Calculated properties

crystal; symmetry; method; result
monoclinic Ba3Au4Zn7; C2/m; r2SCAN meta-GGA; "plasma energy 3.55 eV; square root of the mean-square Fermi velocity 4.94 ×10⁵ m/s; resistivity–mean free path product (ρλ) 21.2 ×10⁻¹⁶ Ω m²; smallest intraband plasma frequency 2.74 eV; ωp,max 4.50 eV; product of resistivity and electron mean free path along the most favourable axis 14.2 ×10⁻¹⁶ Ω m²"
monoclinic PdPt2Bi4; C2/m; r2SCAN+rVV10; "plasma energy 5.18 eV; square root of the mean-square Fermi velocity 7.28 ×10⁵ m/s; resistivity–mean free path product (ρλ) 14.1 ×10⁻¹⁶ Ω m²; smallest intraband plasma frequency 4.15 eV; ωp,max 5.88 eV; product of resistivity and electron mean free path along the most favourable axis 11.1 ×10⁻¹⁶ Ω m²"
monoclinic Ta3Te4; C2/m; r2SCAN meta-GGA; "plasma energy 2.22 eV; square root of the mean-square Fermi velocity 3.14 ×10⁵ m/s; resistivity–mean free path product (ρλ) 33.2 ×10⁻¹⁶ Ω m²; smallest intraband plasma frequency 1.83 eV; ωp,max 2.58 eV; product of resistivity and electron mean free path along the most favourable axis 25.6 ×10⁻¹⁶ Ω m²"
tetragonal Fe2AlB2; P4/mbm; r2SCAN meta-GGA; "plasma energy 2.54 eV; square root of the mean-square Fermi velocity 4.59 ×10⁵ m/s; resistivity–mean free path product (ρλ) 36.7 ×10⁻¹⁶ Ω m²; smallest intraband plasma frequency 2.28 eV; ωp,max 2.99 eV; product of resistivity and electron mean free path along the most favourable axis 28.9 ×10⁻¹⁶ Ω m²"
Ti3Co2Al; P4/mmm; r2SCAN meta-GGA; "plasma energy 2.65 eV; square root of the mean-square Fermi velocity 2.59 ×10⁵ m/s; resistivity–mean free path product (ρλ) 19.9 ×10⁻¹⁶ Ω m²; smallest intraband plasma frequency 2.48 eV; ωp,max 2.74 eV; product of resistivity and electron mean free path along the most favourable axis 18.6 ×10⁻¹⁶ Ω m²"
tetragonal ScRhGa5; P4/mmm; r2SCAN meta-GGA; "plasma energy 5.26 eV; square root of the mean-square Fermi velocity 8.12 ×10⁵ m/s; resistivity–mean free path product (ρλ) 14.9 ×10⁻¹⁶ Ω m²; smallest intraband plasma frequency 4.48 eV; ωp,max 5.61 eV; product of resistivity and electron mean free path along the most favourable axis 13.3 ×10⁻¹⁶ Ω m²"
PrFeGe3; I4mm; r2SCAN meta-GGA; "plasma energy 3.19 eV; square root of the mean-square Fermi velocity 4.99 ×10⁵ m/s; resistivity–mean free path product (ρλ) 26.5 ×10⁻¹⁶ Ω m²; smallest intraband plasma frequency 3.17 eV; ωp,max 3.22 eV; product of resistivity and electron mean free path along the most favourable axis 23.8 ×10⁻¹⁶ Ω m²"
tetragonal ScPdSn2; I4/mmm; r2SCAN meta-GGA; "plasma energy 4.90 eV; square root of the mean-square Fermi velocity 6.17 ×10⁵ m/s; resistivity–mean free path product (ρλ) 13.5 ×10⁻¹⁶ Ω m²; smallest intraband plasma frequency 4.20 eV; ωp,max 5.22 eV; product of resistivity and electron mean free path along the most favourable axis 12.2 ×10⁻¹⁶ Ω m²"
tetragonal Sr2MgCu4Si3; P-4m2; r2SCAN meta-GGA; "plasma energy 4.63 eV; square root of the mean-square Fermi velocity 6.44 ×10⁵ m/s; resistivity–mean free path product (ρλ) 15.9 ×10⁻¹⁶ Ω m²; smallest intraband plasma frequency 4.37 eV; ωp,max 4.75 eV; product of resistivity and electron mean free path along the most favourable axis 15.0 ×10⁻¹⁶ Ω m²"
tetragonal Fe2NiRh9; P4/mmm; r2SCAN meta-GGA; "plasma energy 4.01 eV; square root of the mean-square Fermi velocity 2.91 ×10⁵ m/s; resistivity–mean free path product (ρλ) 9.93 ×10⁻¹⁶ Ω m²; smallest intraband plasma frequency 2.93 eV; ωp,max 4.45 eV; product of resistivity and electron mean free path along the most favourable axis 8.21 ×10⁻¹⁶ Ω m²"
orthorhombic Zr5Si2Te2; Cmce; r2SCAN meta-GGA; "plasma energy 1.39 eV; square root of the mean-square Fermi velocity 2.43 ×10⁵ m/s; resistivity–mean free path product (ρλ) 68.3 ×10⁻¹⁶ Ω m²; smallest intraband plasma frequency 1.22 eV; ωp,max 1.64 eV; product of resistivity and electron mean free path along the most favourable axis 52.6 ×10⁻¹⁶ Ω m²"
monoclinic Mg5Al2; C2/m; r2SCAN meta-GGA; "plasma energy 7.24 eV; square root of the mean-square Fermi velocity 10.6 ×10⁵ m/s; resistivity–mean free path product (ρλ) 10.5 ×10⁻¹⁶ Ω m²; smallest intraband plasma frequency 6.60 eV; ωp,max 7.75 eV; product of resistivity and electron mean free path along the most favourable axis 9.45 ×10⁻¹⁶ Ω m²"
tetragonal Ba2IrGa7; P-4m2; r2SCAN meta-GGA; "plasma energy 3.73 eV; square root of the mean-square Fermi velocity 5.62 ×10⁵ m/s; resistivity–mean free path product (ρλ) 21.9 ×10⁻¹⁶ Ω m²; smallest intraband plasma frequency 2.61 eV; ωp,max 4.18 eV; product of resistivity and electron mean free path along the most favourable axis 18.2 ×10⁻¹⁶ Ω m²"
monoclinic Tl3Sc2PaS6; C2/m; r2SCAN+rVV10; "plasma energy 2.04 eV; square root of the mean-square Fermi velocity 3.45 ×10⁵ m/s; resistivity–mean free path product (ρλ) 42.9 ×10⁻¹⁶ Ω m²; smallest intraband plasma frequency 1.16 eV; ωp,max 2.41 eV; product of resistivity and electron mean free path along the most favourable axis 31.0 ×10⁻¹⁶ Ω m²"
orthorhombic Mg2Zn2Ga; Immm; r2SCAN meta-GGA; "plasma energy 6.52 eV; square root of the mean-square Fermi velocity 10.9 ×10⁵ m/s; resistivity–mean free path product (ρλ) 13.5 ×10⁻¹⁶ Ω m²; smallest intraband plasma frequency 6.45 eV; ωp,max 6.66 eV; product of resistivity and electron mean free path along the most favourable axis 13.1 ×10⁻¹⁶ Ω m²"
PdPt3; Cmmm; r2SCAN meta-GGA; "plasma energy 7.42 eV; square root of the mean-square Fermi velocity 4.32 ×10⁵ m/s; resistivity–mean free path product (ρλ) 4.52 ×10⁻¹⁶ Ω m²; smallest intraband plasma frequency 7.18 eV; ωp,max 7.74 eV; product of resistivity and electron mean free path along the most favourable axis 4.17 ×10⁻¹⁶ Ω m²"
orthorhombic CaLaSb4; Cmmm; r2SCAN+rVV10; "plasma energy 5.67 eV; square root of the mean-square Fermi velocity 11.9 ×10⁵ m/s; resistivity–mean free path product (ρλ) 19.2 ×10⁻¹⁶ Ω m²; smallest intraband plasma frequency 1.44 eV; ωp,max 7.56 eV; product of resistivity and electron mean free path along the most favourable axis 11.5 ×10⁻¹⁶ Ω m²"
VCr2PtN; P4/mmm; r2SCAN meta-GGA; "plasma energy 4.15 eV; square root of the mean-square Fermi velocity 3.83 ×10⁵ m/s; resistivity–mean free path product (ρλ) 12.1 ×10⁻¹⁶ Ω m²; smallest intraband plasma frequency 4.13 eV; ωp,max 4.16 eV; product of resistivity and electron mean free path along the most favourable axis 10.5 ×10⁻¹⁶ Ω m²"
Mg2AgAu; P4/mmm; r2SCAN meta-GGA; "plasma energy 8.27 eV; square root of the mean-square Fermi velocity 13.1 ×10⁵ m/s; resistivity–mean free path product (ρλ) 9.68 ×10⁻¹⁶ Ω m²; smallest intraband plasma frequency 7.97 eV; ωp,max 8.41 eV; product of resistivity and electron mean free path along the most favourable axis 9.39 ×10⁻¹⁶ Ω m²"
MoPt2Cu; Pmmm; r2SCAN meta-GGA; "plasma energy 5.09 eV; square root of the mean-square Fermi velocity 5.05 ×10⁵ m/s; resistivity–mean free path product (ρλ) 10.7 ×10⁻¹⁶ Ω m²; smallest intraband plasma frequency 3.82 eV; ωp,max 6.85 eV; product of resistivity and electron mean free path along the most favourable axis 6.33 ×10⁻¹⁶ Ω m²"
Nb2Co21B6; Fm-3m; r2SCAN meta-GGA; "plasma energy 2.92 eV; square root of the mean-square Fermi velocity 2.15 ×10⁵ m/s; resistivity–mean free path product (ρλ) 15.7 ×10⁻¹⁶ Ω m²; spin polarization P of the electric current 51 %"
tetragonal Ba2Al7Si; P-4m2; r2SCAN meta-GGA; "plasma energy 4.19 eV; square root of the mean-square Fermi velocity 8.04 ×10⁵ m/s; resistivity–mean free path product (ρλ) 24.6 ×10⁻¹⁶ Ω m²; smallest intraband plasma frequency 1.36 eV; ωp,max 5.04 eV; product of resistivity and electron mean free path along the most favourable axis 17.4 ×10⁻¹⁶ Ω m²"
tetragonal YAuIn2; I4/mmm; r2SCAN meta-GGA; "plasma energy 5.04 eV; square root of the mean-square Fermi velocity 8.65 ×10⁵ m/s; resistivity–mean free path product (ρλ) 17.3 ×10⁻¹⁶ Ω m²; smallest intraband plasma frequency 3.97 eV; ωp,max 5.49 eV; product of resistivity and electron mean free path along the most favourable axis 14.7 ×10⁻¹⁶ Ω m²"
orthorhombic Hf2AuAl3; Fmmm; r2SCAN meta-GGA; "plasma energy 2.62 eV; square root of the mean-square Fermi velocity 4.09 ×10⁵ m/s; resistivity–mean free path product (ρλ) 31.7 ×10⁻¹⁶ Ω m²; smallest intraband plasma frequency 2.19 eV; ωp,max 3.24 eV; product of resistivity and electron mean free path along the most favourable axis 21.4 ×10⁻¹⁶ Ω m²"